Compound & System & Method & Remark & Log10 of the uptake rate on W(110) over that on Ta2O5 (150 °C) & Log10 of the uptake rate on W(110) over that on Ta2O5 (250 °C) & Log10 of the uptake rate on W(110) over that on Ta2O5 (350 °C) \\
\hline
clean tungsten (110) versus OH-terminated amorphous Ta$_2$O$_5$ (4.7 OH/nm²) & initial uptake of tetrakis(dimethylamido)hafnium after the inhibitor aniline (100 Pa; a full layer wherever it stays), p$_{precursor}$ = 10 Pa & transition-state theory on optB88-vdW//r2SCAN+rVV10 (no better than guessing on published processes) & r2SCAN+rVV10 missed its lab check on sticking probabilities; first steps on ideal surfaces, not a film's selectivity; one patch of a glass that a learned potential made; the slab has a lower form; this approach missed its lab check on selectivity; uptake on Ta2O5 is rough; uptake on W(110) is rough & -4.1 & 12.4 & 10.4 \\